Simulation summary

At the rev-vdW-DF2 level, nickel incorporated at one Si lattice site 1.5 Å beneath the IrSi(011) surface (Si-terminated) (axes b < a < c) shows a Ni height above the topmost atoms of the clean surface of -1.59 Å, a shift of Ni from its lattice site of 0.21 Å, a Ni–Si nearest-neighbour distance of 2.40 Å, a Ni–Ir nearest-neighbour distance of 2.51 Å, a Bader net atomic charge Q(Ni) of 0.10 e and a maximum host-atom displacement of 0.30 Å.
According to rev-vdW-DF2, a single Ni dopant replacing a host atom 1.5 Å under the W(100) surface has a Ni height above the topmost atoms of the clean surface of -1.91 Å, a shift of Ni from its lattice site of 0.44 Å, a Ni–W nearest-neighbour distance of 2.50 Å, a Bader net atomic charge Q(Ni) of -0.44 e and a maximum host-atom displacement of 0.61 Å.